DFT results

Formula, Symmetry, Method, avg. NN distance at the Rh site (6 neighbors) [angstrom]
RhMnSe4, C2/m, rev-vdW-DF2, 2.495